Task: estimate the HSE06 result for YW2MoO8 (space group P2/c, no. 13).
Answer: calculated band gap 1.55 eV

Task: estimate the r²SCAN result for Cu5Si2S7 (space group Cc, no. 9) (remark: metallic, and in good metals electrons carry most of the heat).
Answer: bulk over shear modulus 2.50, longitudinal sound speed 5.74 km/s, transverse sound speed 2.93 km/s, mean sound speed 3.29 km/s, Debye temperature 377 K and minimum lattice thermal conductivity 0.96 W/(m K)

Q: What does r²SCAN give for Y4Ni3Ru (space group P4/mmm)?
A: The shear modulus is 43.7 GPa, the Young's modulus is 114 GPa, the Poisson ratio is 0.30, the density is 6.83 g/cm³, the hydrostatic bulk modulus is 95.5 GPa and the universal anisotropy index is 0.28.

Task: estimate the r²SCAN result for CaLaPd2Cu2 (space group P-3m1, no. 164).
Answer: interband ε2 (3 eV) 12 and interband ε2 (5 eV) 5.7

Q: What does r²SCAN give for BaCaMg2Ge2 (space group P-3m1, no. 164)?
A: The resistivity times mean free path along worst axis is 124 ×10⁻¹⁶ Ω m².

Task: estimate the r²SCAN result for CuTi5S10 (space group P-1).
Answer: field gradient Vzz (Cu) 1.07 ×10²¹ V/m², field gradient's asymmetry (Cu) 0.05, quadrupole coupling size (Cu) 5.70 MHz and highest NQR line (Cu) 2.85 MHz

Q: What does r²SCAN give for LaMg3 (space group P63/mmc)?
A: The states at the Fermi level is 0.90 per eV per atom.

Q: What does r²SCAN give for Cs2SF6 (space group P-3m1, no. 164)?
A: The mean Bader basin volume (Cs) is 33.4 Å³, the mean Bader basin volume (S) is 8.0 Å³ and the mean Bader basin volume (F) is 15.2 Å³.

Q: What does r²SCAN give for La2Pt7 (space group R-3m, no. 166)?
A: The formation energy is -0.96 eV/atom.

Q: What does r²SCAN+rVV10 give for CeBr3Cl (space group C2/m, no. 12)?
A: The density is 4.23 g/cm³.

Q: What does r²SCAN give for Ca2PbCuF8 (space group P-1, no. 2)?
A: The magnetisation is 0.069 T.

Task: estimate the r²SCAN result for Rb2TlAlO4 (space group I-4, no. 82).
Answer: distance to the next valence band 0.05 eV

Task: estimate the r²SCAN result for BaCaZr2O6 (space group Cmmm).
Answer: mean Bader basin volume (Ba) 21.6 Å³, mean Bader basin volume (Ca) 13.6 Å³, mean Bader basin volume (Zr) 9.8 Å³ and mean Bader basin volume (O) 14.4 Å³

Q: What does r²SCAN give for Sr2Au5Al (space group I4mm, no. 107)?
A: The states at the Fermi level is 0.43 per eV per atom.

Task: estimate the r²SCAN+rVV10 result for La4GeSb2Te (space group P2/m).
Answer: interband ε2 (0.5 eV) 26, interband ε2 (0.75 eV) 15, interband ε2 (1 eV) 11, interband ε2 (1.25 eV) 11, interband ε2 (1.5 eV) 10 and interband ε2 (2 eV) 8.8

Task: estimate the r²SCAN+U+rVV10 result for Rb3VBr7 (space group Cm, no. 8).
Answer: volume 35.1 Å³/atom

Q: What does r²SCAN+U give for MgFe2PaO6 (space group R3, no. 146)?
A: The electron effective mass is 6.20 m_e.

Task: estimate the r²SCAN result for Nb3MoRu2 (space group Cmmm).
Answer: resistivity times mean free path along worst axis 22.7 ×10⁻¹⁶ Ω m²

Q: What does r²SCAN give for La2Ag3Ga4Al (space group P-4m2)?
A: The electrons per atom (filled shells, La 5d) is 2.1, the band centre from the Fermi level (filled shells, La 5d) is -2.14 eV, the electrons per atom (filled shells, La 4f) is 0.1, the band centre from the Fermi level (filled shells, La 4f) is -1.60 eV, the electrons per atom (filled shells, Ag 4d) is 9.7 and the band centre from the Fermi level (filled shells, Ag 4d) is -5.40 eV.

Q: What does r²SCAN give for Mg2Rh3Ge (space group Cmmm)?
A: The colour CIELAB (L*) is 77, the colour CIELAB (a*) is 0.00, the colour CIELAB (b*) is 2 and the colour CIELAB (C*) is 2.

Task: estimate the r²SCAN+rVV10 shifted to the HSE06 gap result for NpSnBr6 (space group C2/m).
Answer: refractive index at 589 nm (along b) 2.14, refractive index at 589 nm (at 47° from a) 2.46 and refractive index at 589 nm (at 30° from c) 2.86

Q: What does r²SCAN give for Y2Sc (space group Cm, no. 8)?
A: The nearest neighbours (Y–Sc) is 3.40 Å, the nearest neighbours (Sc–Sc) is 3.44 Å and the nearest neighbours (Y–Y) is 3.47 Å.

Q: What does r²SCAN give for Sc3Ni7Ga2 (space group R-3m, no. 166)?
A: The field gradient Vzz (Ga) is -7.52 ×10²¹ V/m², the field gradient's asymmetry (Ga) is 0.00, the quadrupole coupling size (Ga) is 31.1 MHz and the highest NQR line (Ga) is 15.6 MHz.

Task: estimate the r²SCAN+rVV10 result for K5OIBr2 (space group Immm, no. 71).
Answer: energy above hull 6 meV/atom, cohesive energy 2.99 eV/atom, density 2.79 g/cm³ and formation energy with spin-orbit coupling -1.669 eV/atom